First-principles data

Task: estimate the RPBE//r²SCAN+rVV10 result for the reaction O-AlMeCl* + H → O-AlCl* + CH4 (ligand's removal by a hydrogen atom; following O-H* + AlMe2Cl → O-AlMeCl* + CH4; the grafted Al is bonded to one O and one OH of the surface) on low-cristobalite SiO2(101) carrying 4.9 single (Q³) SiOH groups per 100 Å² (simulation box cross-sectional area: 1.63 nm2) (remark: not checked against measurements).
Answer: reactant adsorption energy (negative if bound) 0.07 eV, reaction energy from separated reactants to separated products -1.16 eV, energy of the adsorbed products relative to the separated reactants, prior to desorption -1.07 eV and volatile by-product desorption energy -0.10 eV

Q: What does r²SCAN+rVV10 give for the etch step (*Si)2SiBr2 + HF(g) → (*Si)SiBr2F + *SiH (HF breaking the Si-Si back bond; once the site has reacted with 1 Br2) on dimerized Si(100)-(2×1) with one terminal Si-Br bond per dimer atom (simulation box with 1.18 nm² in-plane area) (remark: not checked against measurements; includes the strain of a crowded layer; one ligand starts as a bridge to another atom)?
A: The reactant adsorption energy (negative if bound) is -0.21 eV, the reaction energy from separated reactants to product is -0.75 eV and the ΔEr for the best of the sites examined (separated reactants to product) is -1.69 eV.